Calculated properties

When Ca4Pt4ZnCd (space group Pmmn) (2/2 superlattice) is calculated with DFT-r2SCAN, the volumetric mass density is 8.611 g cm⁻³, the mean nearest-neighbour distance is 2.766 Å, the cell length a is 5.762 Å, the cell parameter along the b axis is 8.630 Å, the c lattice constant is 8.676 Å and the average distance from Zn to its 4 nearest neighbors is 2.579 Å.
When HfTiCr4 (space group F-43m) (1/1 superlattice) is calculated with DFT-r2SCAN, the volumetric mass density is 8.621 g cm⁻³, the mean nearest-neighbour distance is 2.593 Å, the cell length a is 6.943 Å, the average distance from Ti to its 16 nearest neighbors is 2.910 Å and the average distance from Hf to its 16 nearest neighbors is 2.911 Å.
When VRh (space group Cmmm) is calculated with DFT-r2SCAN, the volumetric mass density is 9.546 g cm⁻³, the mean nearest-neighbour distance is 2.481 Å, the cell length a is 5.730 Å, the cell parameter along the b axis is 6.693 Å, the c lattice constant is 2.791 Å and the average distance from Rh to its 13 nearest neighbors is 2.717 Å.
We ran DFT-PBEsol on Y6HfTiO2 (space group Pmma) (2/2 superlattice) and found that its volumetric mass density is 6.193 g cm⁻³, its mean nearest-neighbour distance is 2.557 Å, its cell length a is 6.696 Å, its cell parameter along the b axis is 4.736 Å, its c lattice constant is 13.39 Å and its average distance from Hf to its 12 nearest neighbors is 3.354 Å.
When NiPdAl (space group P4/nbm) (2/2 superlattice) is calculated with DFT-r2SCAN, the volumetric mass density is 7.904 g cm⁻³, the mean nearest-neighbour distance is 2.446 Å, the cell length a is 5.610 Å, the c lattice constant is 10.26 Å, the average distance from Pd to its 15 nearest neighbors is 2.897 Å and the average distance from Ni to its 15 nearest neighbors is 2.802 Å.
When Ba2La4FeCo (space group R3m) (2/2 superlattice) is calculated with DFT-r2SCAN, the volumetric mass density is 5.341 g cm⁻³, the mean nearest-neighbour distance is 3.109 Å, the cell length a is 4.155 Å, the c lattice constant is 117.9 Å, the average distance from Co to its 6 nearest neighbors is 2.784 Å and the average distance from Fe to its 6 nearest neighbors is 2.766 Å.
We ran r2SCAN+D3(BJ) on Zr2Ti2TeSSe6 (space group Pm) (1 + 1 superlattice) and found that its volumetric mass density is 5.169 g cm⁻³, its mean nearest-neighbour distance is 2.602 Å, its cell length a is 6.370 Å, its cell parameter along the b axis is 3.672 Å, its c lattice constant is 12.52 Å and its interaxial angle β in the conventional cell is 90.09 °.
When CoRhPt4 (space group Cmmm) (1/1 superlattice) is calculated with DFT-r2SCAN, the volumetric mass density is 17.97 g cm⁻³, the mean nearest-neighbour distance is 2.687 Å, the cell length a is 3.849 Å, the cell parameter along the b axis is 11.71 Å, the c lattice constant is 3.861 Å and the average distance from Rh to its 12 nearest neighbors is 2.704 Å.
When HfZrTi2Ir2 (space group Pmma) (2/2 superlattice) is calculated with DFT-r2SCAN, the volumetric mass density is 11.97 g cm⁻³, the mean nearest-neighbour distance is 2.721 Å, the cell length a is 5.341 Å, the cell parameter along the b axis is 5.490 Å, the c lattice constant is 7.095 Å and the average distance from Zr to its 16 nearest neighbors is 3.139 Å.
When Nb2Co4AlGa (space group P4/nmm) (2/2 superlattice) is calculated with DFT-PBEsol, the volumetric mass density is 8.449 g cm⁻³, the mean nearest-neighbour distance is 2.543 Å, the cell length a is 4.159 Å, the c lattice constant is 11.78 Å, the average distance from Ga to its 8 nearest neighbors is 2.550 Å and the average distance from Al to its 8 nearest neighbors is 2.546 Å.
We ran DFT-PBEsol on Cu3FeSe2S2 (space group P-42m) (2/2 superlattice) and found that its volumetric mass density is 5.094 g cm⁻³, its mean nearest-neighbour distance is 2.283 Å, its cell length a is 5.336 Å, its c lattice constant is 10.73 Å, its average distance from Se to its 4 nearest neighbors is 2.357 Å and its average distance from S to its 4 nearest neighbors is 2.250 Å.
When CdPbAsP (space group P-4) (2/2 superlattice) is calculated with DFT-r2SCAN, the volumetric mass density is 6.198 g cm⁻³, the mean nearest-neighbour distance is 2.619 Å, the cell length a is 6.112 Å, the c lattice constant is 12.21 Å, the average distance from P to its 4 nearest neighbors is 2.611 Å and the average distance from As to its 4 nearest neighbors is 2.683 Å.